Simulation summary

Formula  Functional  Remark  E_seg relative to the same defect in bulk WSi2 (negative = bound) [eV]
diffusion of the pair of substitutional Zr and a vacancy on Si sites along the (114)[1-10] symmetric tilt grain boundary in C11b WSi2  PBEsol  not checked against measurements; may be too low, as the bulk's cell is small  -4.43